Simulation summary

crystal, space group, case, functional, result, expt.
Ga4SnSb2Se, I-42m, -, "AMSET without the carriers' screening of phonons (r2SCAN's bands fitted to HSE06's, with spin-orbit coupling)", "hole mobility at room temperature (AMSET) 349 cm2/V·s; maximum p-type power factor at room temperature from AMSET 17.4 μW/(cm K²); S (AMSET, p = 10¹⁹ cm⁻³, T = 300 K) 228 μV K⁻¹; peak p-type ZT at room temperature with an assumed lattice thermal conductivity 0.35; AMSET hole mobility along the second-best axis at room temperature 308 cm2/V·s; intrinsic hole–polar-phonon scattering rate at room temperature 12.6 per ps", -
2H-CuScO2, P63/mmc, "temperature: 300, bands: hse06, carriers: holes, doping: 19", "AMSET (r2SCAN's bands fitted to HSE06's, with spin-orbit coupling)", hole mobility at room temperature (AMSET) 12 cm2/V·s; AMSET hole mobility along the second-best axis at room temperature 17 cm2/V·s; Fröhlich scattering fraction for holes in the impurity-free crystal at room temperature 97 %; intrinsic hole–polar-phonon scattering rate at room temperature 46.9 per ps; hole mobility at p = 10¹⁹ cm⁻³ and 300 K (AMSET) 7 cm2/V·s; AMSET electrical conductivity at room temperature for a hole concentration of 10¹⁹ cm⁻³ 11 S/cm, CuScO2 (phase not stated): hole mobility 0.2 cm²/(V s)
Pb5Ti5O14, P1, -, "AMSET without the carriers' screening of phonons (r2SCAN's bands fitted to HSE06's, with spin-orbit coupling)", "hole mobility at room temperature (AMSET) 3 cm2/V·s; maximum p-type power factor at room temperature from AMSET 1.9 μW/(cm K²); S (AMSET, p = 10¹⁹ cm⁻³, T = 300 K) 393 μV K⁻¹; peak p-type ZT at room temperature with an assumed lattice thermal conductivity 0.05; AMSET hole mobility along the second-best axis at room temperature 2 cm2/V·s; intrinsic hole–polar-phonon scattering rate at room temperature 166.1 per ps", -
CuZn2GaTe4, I-42m, -, "AMSET without the carriers' screening of phonons (r2SCAN's bands fitted to HSE06's, with spin-orbit coupling)", "hole mobility at room temperature (AMSET) 150 cm2/V·s; maximum p-type power factor at room temperature from AMSET 11.6 μW/(cm K²); S (AMSET, p = 10¹⁹ cm⁻³, T = 300 K) 256 μV K⁻¹; peak p-type ZT at room temperature with an assumed lattice thermal conductivity 0.28; AMSET hole mobility along the second-best axis at room temperature 148 cm2/V·s; intrinsic hole–polar-phonon scattering rate at room temperature 25.2 per ps", -
HgCd2Te3, Cc, -, "AMSET without the carriers' screening of phonons (r2SCAN's bands fitted to HSE06's, with spin-orbit coupling)", "hole mobility at room temperature (AMSET) 50 cm2/V·s; maximum p-type power factor at room temperature from AMSET 7.4 μW/(cm K²); S (AMSET, p = 10¹⁹ cm⁻³, T = 300 K) 270 μV K⁻¹; peak p-type ZT at room temperature with an assumed lattice thermal conductivity 0.18; AMSET hole mobility along the second-best axis at room temperature 50 cm2/V·s; intrinsic hole–polar-phonon scattering rate at room temperature 68.5 per ps", -
K5AuI4, I4/mmm, -, "AMSET (r2SCAN's bands fitted to HSE06's, with spin-orbit coupling)", "hole mobility at room temperature (AMSET) 0.42 cm2/V·s; S (AMSET, p = 10¹⁹ cm⁻³, T = 300 K) 501 μV K⁻¹; AMSET hole mobility along the second-best axis at room temperature 1 cm2/V·s; intrinsic hole–polar-phonon scattering rate at room temperature 710.7 per ps; Fröhlich scattering fraction for holes in the impurity-free crystal at room temperature 97 %; AMSET electrical conductivity at room temperature for a hole concentration of 10¹⁹ cm⁻³ 1 S/cm", -
CdZn3S4, P-43m, "temperature: 300, carriers: holes, doping: 19", AMSET in r2SCAN with spin-orbit coupling, "hole mobility at room temperature (AMSET) 20 cm2/V·s; S (AMSET, p = 10¹⁹ cm⁻³, T = 300 K) 396 μV K⁻¹; maximum p-type power factor at room temperature from AMSET 30.0 μW/(cm K²)", -
chalcopyrite BeGeP2, -, "temperature: 300, bands: hse06, carriers: holes, doping: 19", "AMSET (r2SCAN's bands fitted to HSE06's, with spin-orbit coupling)", hole mobility at room temperature (AMSET) 449 cm2/V·s; AMSET hole mobility along the second-best axis at room temperature 466 cm2/V·s; Fröhlich scattering fraction for holes in the impurity-free crystal at room temperature 78 %; intrinsic hole–polar-phonon scattering rate at room temperature 7.1 per ps; hole mobility at p = 10¹⁹ cm⁻³ and 300 K (AMSET) 146 cm2/V·s; AMSET electrical conductivity at room temperature for a hole concentration of 10¹⁹ cm⁻³ 234 S/cm, -